Calculated properties

Zn2GeSiAs4 (I-4) by HSE06 => formation energy from the elements -0.3 eV atom⁻¹
chalcopyrite ZnGeP2 (I-42d) by AM05 (remark: doubtful: it includes the strain energy of another functional's geometry) => formation energy from the elements -0.2 eV atom⁻¹ [experimental value: formation enthalpy -96.7 kJ/mol]
CaLa2Ni4Ga2 (C2/m) by N12 (remark: doubtful: it includes the strain energy of another functional's geometry) => formation energy from the elements -0.5 eV atom⁻¹
WSi2C3 (Imm2) by r²SCAN => formation energy from the elements 0.2 eV atom⁻¹
Mo7W2Ir3Pt3Al9 (P1) by r2SCAN+SOC (remark: doubtful: it includes the strain energy of another functional's geometry) => formation energy from the elements -0.2 eV atom⁻¹
BaBi2F12 (P-1) by PBEsol+D3(BJ) (remark: doubtful: it includes the strain energy of another functional's geometry) => formation energy from the elements -2.3 eV atom⁻¹
Zr4VIrGa2 (I4/mmm) by HSE06 (remark: doubtful: it includes the strain energy of another functional's geometry) => formation energy from the elements -0.5 eV atom⁻¹
TiAlCu3 (R3m) by PBEsol => formation energy from the elements -0.1 eV atom⁻¹
Ta4WMn5 (P4/mmm) by PBEsol => formation energy from the elements -0.2 eV atom⁻¹
ordered Ge0.75Si0.25 (I-42d) by r2SCAN+D3(BJ) => formation energy from the elements 0.0 eV atom⁻¹
MgY2F8 (C2/m) by r2SCAN+D3(BJ)+SOC (remark: doubtful: it includes the strain energy of another functional's geometry) => formation energy from the elements -4.3 eV atom⁻¹
PtCu6 (R-3m) by MS-PBEl (remark: doubtful: it includes the strain energy of another functional's geometry) => formation energy from the elements 0.0 eV atom⁻¹
Hf2ZrSnS8 (C2/m) by rev-vdW-DF2 => formation energy from the elements -1.4 eV atom⁻¹
Ca6HfSe8 (Fm-3m) by HSE06 => formation energy from the elements -2.1 eV atom⁻¹
Cd3SnSe4 (I-42m) by r²SCAN => formation energy from the elements -0.6 eV atom⁻¹
Sn3GeSe4S4 (P1) by TM (remark: doubtful: it includes the strain energy of another functional's geometry) => formation energy from the elements -0.4 eV atom⁻¹
MgNiSi (P4/nmm) by r²SCAN => formation energy from the elements -0.4 eV atom⁻¹
WPtNi (I4mm) by PBEsol => formation energy from the elements -0.2 eV atom⁻¹
Cs2AlGaC4O12 (P-1) by LDA (remark: doubtful: it includes the strain energy of another functional's geometry) => formation energy from the elements -2.1 eV atom⁻¹
Pt2AuAg8 (C2/m) by optB88-vdW (remark: doubtful: it includes the strain energy of another functional's geometry) => formation energy from the elements 0.0 eV atom⁻¹
BaIrPdIn2 (P4/nmm) by PBEsol => formation energy from the elements -0.4 eV atom⁻¹
ZrTi2Fe2Cu (I4mm) by r²SCAN => formation energy from the elements -0.1 eV atom⁻¹
MgMoSe4 (P2/c) by PET-OMAD-S (machine-learned potential) => formation energy from the elements -0.5 eV atom⁻¹
Ba3Y2O6 (I4/mmm) by MACE-MPA-0 (machine-learned potential) => formation energy from the elements -3.1 eV atom⁻¹
Zr4NiCu (P4/mcc) by HSE06 (remark: doubtful: it includes the strain energy of another functional's geometry) => formation energy from the elements -0.2 eV atom⁻¹
Ba3As2O2Se6 (P-3m1) by revTPSS (remark: doubtful: it includes the strain energy of another functional's geometry) => formation energy from the elements -1.3 eV atom⁻¹
WMoSTe3 (P2_1/m), isolated sheet, 1 layer by LDA (remark: doubtful: it includes the strain energy of another functional's geometry) => formation energy from the elements -0.3 eV atom⁻¹
IrRh5Pt2Al8 (Fmmm) by HSE06 => formation energy from the elements -1.3 eV atom⁻¹
CaRuCoSi2 (I-4m2) by MS-B86bl (remark: doubtful: it includes the strain energy of another functional's geometry) => formation energy from the elements -0.6 eV atom⁻¹
In6TeS2Se3 (Cm), sheet, 1 layer by rVV10 => formation energy from the elements -0.4 eV atom⁻¹
TaWGe (P-62m) by r2SCAN+SOC (remark: doubtful: it includes the strain energy of another functional's geometry) => formation energy from the elements -0.2 eV atom⁻¹
Ru3OsTe4Se4 (C2/m) by r²SCAN => formation energy from the elements -0.3 eV atom⁻¹